First-principles data

| Formula | Symmetry | Functional | Remark | Energy of mixing from Mo2SeTe3 and W2SeTe3 in the Pmm2 structure [meV/atom] |
|---|---|---|---|---|
| orthorhombic MoW3Se2Te6 | No. 25 | PET-OMat-S (machine-learned potential) | doubtful: it includes the strain energy of another functional's geometry | 6.365 |